Calculated properties

- pristine Si₀.₅Ge₀.₅(100) with buckled dimers in a p(2×2) arrangement, surface Ge atom (bonded to 3 Si; level with the surface's top heavy atom): PBEsol ΔSCF on r²SCAN+rVV10 geometries (remark: one random arrangement of the alloy; a 3p hole stands in for the 3d one) Ge 3d5/2 photoelectron peak position on a vacuum-referenced binding-energy scale calibrated with one experimental line 33.40 eV, E_B(Ge 3d5/2) − E_B(substrate Ge 3d5/2) -0.52 eV
- pristine p(2×2)-reconstructed Ge(100) with buckled dimers, surface Ge atom (bonded to 3 Ge, and to C of the adsorbate; 0.5 Å below the adsorbate-free surface's top heavy atom) beside intact adsorbed acetylacetone (enol), adsorbed at an areal density of 0.78/nm²: r²SCAN ΔSCF on r²SCAN+rVV10 geometries (remark: a 3p hole stands in for the 3d one) BE(Ge 3d5/2) relative to E_vac of the surface prior to adsorption (single-line experimental calibration) 33.73 eV, E_B(Ge 3d5/2) − E_B(substrate Ge 3d5/2) -0.07 eV, initial-state Ge 3d5/2 chemical shift referenced to the substrate signal -0.17 eV, Ge 3d5/2 core-level shift from the substrate line (final-state part only) 0.10 eV